Calculated properties

According to harmonic transition-state theory on RPBE//rev-vdW-DF2, the surface reaction SiICH3(a) → SiCH3(a) + I(a) on the Si termination of HfSi(210) (unit cell axes b < c < a) has a log10 of the forward rate constant in s⁻¹ (200 °C) of 10.4, a log10 of the forward rate constant in s⁻¹ (300 °C) of 10.8, a log10 of the forward rate constant in s⁻¹ (400 °C) of 11.1 and a log10 of the backward rate constant in s⁻¹ (300 °C, per site at unit coverages) of 11.3.
At the HSE06 ΔSCF on r2SCAN+rVV10 geometries level, a surface F atom (bonded to Si, and to Zr of the adsorbate; 0.3 Å above the adsorbate-free surface's top heavy atom) beside intact adsorbed ZrCp(NMe2)3 on Si(100)-(2×1):F with F–Si–Si–F dimers (surface coverage 0.85 nm⁻²) (remark: its lab check passed, but had no case like this; at best metastable, as a reacted form is lower) shows a core-level F 1s binding energy (from the vacuum level of the adsorbate-free surface, calibrated to one measured line) of 690.77 eV.
At the transition-state theory with Eckart tunneling on ωB97M-V//ωB97X-D3(BJ) level, gas-phase abstraction from IrH(PF3)4 by atomic hydrogen to form Ir(PF3)4 and H2 (remark: not checked against measurements; strong spin-orbit coupling is left out) shows a log10 of the reaction probability per collision (100 °C, high-pressure limit) of -3.1, a log10 of the reaction probability per collision (200 °C, high-pressure limit) of -2.9, a log10 of the reaction probability per collision (300 °C, high-pressure limit) of -2.8 and a log10 of the reaction probability per collision (400 °C, high-pressure limit) of -2.7.
At the HSE06 (relaxed in HSE06) level, H interstitial in amorphous In-Si-Zn-O (In:Si:Zn = 3:1:2) (E_F = E_CBM, μ = ½E(H2)) (remark: a learned potential made the glass; not checked against measurements) shows a standard deviation over samples of the formation energy at the most stable site (charge +1) of 0.11 eV and a standard deviation over samples of the formation energy at the most stable site (charge -1, counting only the hydride at -1) of 0.24 eV.
According to r2SCAN-D4/SMD//B3LYP-D4, HF2⁻-mediated Ti–O bond cleavage in the Ti(OSiH3)2(OH)-OSiH3 cluster model of titanium silicate in aqueous solution (3 additional explicit H₂O, etchant at 1 mol L⁻¹, path starting with binding of the new group at the metal center) (remark: this method missed its lab check; no saddle was found, so a constrained structure stands in for it; includes the metal's uptake of water; the metal may hold too few waters; forms with a further bridge, which can be much lower, were left out) has a Gibbs energy of the fourth transition state relative to the separated reactants (Ti-O breaks, 25 °C) of -9.1 kJ/mol.
According to HSE06, interstitial Au in rhombohedral YOF in R-3m (remark: a lower state may be missing; the guest may have taken a host atom's site; a further charge may be stable; this method missed its lab check) has a lowest stable charge of -1 e.
According to harmonic transition-state theory on RPBE//rev-vdW-DF2, the reaction Hf(NH3)Cp2Cl2* → Hf(NH2)Cp2Cl2* + H* on Hf/N-terminated HfN(100) (remark: an adsorbate's ring lies on the surface, and has nearly left its metal; the barrier may be far too high, as the path may not begin at the reactant's lowest pose; only an estimate, as no saddle converged) has a log10 of the backward rate constant in s⁻¹ (300 °C, per site at unit coverages) of -9.8.
At the r2SCAN ΔSCF on r2SCAN+rVV10 geometries level, a surface Ga atom (bonded to 3 As, and to O of the adsorbate; 0.4 Å below the adsorbate-free surface's top heavy atom; one of 2 alike) beside intact adsorbed O3 on bare GaAs(110) surface (surface coverage 0.74 nm⁻²) (remark: its lab check passed, but had no case like this; at best metastable, as a reacted form is lower; a bond of the surface opens) shows a core-level Ga 2p3/2 binding-energy shift (relative to the substrate's own line) of 0.27 eV, an initial-state part of the Ga 2p3/2 shift (relative to the substrate's own line) of -0.11 eV and a final-state (screening) part of the Ga 2p3/2 shift (relative to the substrate's own line) of 0.38 eV.
At the harmonic transition-state theory on optB88-vdW//rev-vdW-DF2 level, the reaction HCOOH* → CHOH* + O* on Mo(110) precovered with 7.1 CO per nm² (1.12 nm² cell) (remark: the same calculation in rev-vdW-DF2 missed its lab check on clean surfaces' barriers; the barrier may be far too high, as the top wasn't joined to the reactant; any barrier to entering the layer is left out; no saddle, as the path falls straight to the products) shows a log10 of the reaction probability per collision from the gas (300 °C, if the layer doesn't block it) of 0.0.
At the r2SCAN level, an O atom (bonded to 1 In and 2 Ga; 3.98 Å from the defect) at an O vacancy with two H 3.5 and 4.1 Å away (charge 0; as two H on metals; the missing O was bonded to 1 In and 2 Ga; the metals nearest to the vacant site are Ga at 2.0 Å, In at 2.0 Å, Ga at 2.3 Å, In at 3.0 Å and In at 3.5 Å) in amorphous oxide of In and Ga in the atomic ratio 1:2 (remark: such values missed their lab check; a learned potential made the glass) shows a quadrupole coupling C_Q of ¹⁷O of 3.76 MHz and a field-gradient asymmetry η of 0.35.
At the r2SCAN level, an O atom (bonded to 2 Ga and 2 Zn; 2.85 Å from the defect) at interstitial H (charge -1; as a hydroxyl; nearest metals Zn at 2.4 Å, Ga at 2.6 Å, In at 2.7 Å, In at 2.8 Å and Ga at 3.0 Å) in a-In–Ga–Zn–O with cation ratio In:Ga:Zn = 2:3:1 (remark: not checked against measurements; a learned potential made the glass; it may ionize in a larger cell; metals trap two of the electrons, and in HSE06 such forms are almost never as stable as charge +1; without the cell's charged background, about 0.2 eV higher per unit of positive charge; with the core hole its sign may differ) shows an initial-state O 1s binding-energy shift (relative to its element's mean in the defect-free film) of 0.30 eV and an initial-state O 1s binding-energy shift (relative to the same atom without the defect) of -0.25 eV.
At the r2SCAN ΔSCF on r2SCAN+rVV10 geometries level, an F atom (bonded to C; F-C 1.38 Å; one of 4 alike) of intact adsorbed hexafluorobutadiene on Al(111) (clean surface) (surface coverage 0.91 nm⁻²) (remark: its lab check passed, but had no case like this; at best metastable, as a reacted form is lower) shows a core-level F 1s binding energy (from the Fermi level, calibrated to one measured line) of 685.84 eV.